Pb2CdSnSe4 [R3m]
functional: SCAN
remark: doubtful: it includes the strain energy of another functional's geometry
E_form: -0.51 eV/atom

GaAl3P3Sb [#8], uniaxially strained by -3% along [010]
functional: HISS
theoretical smallest valence-to-conduction band gap at the same k-point: 1.135 eV
elastic strain energy: 8.667 meV atom⁻¹
uniaxial stress (+ tensile, − compressive): -4.218 GPa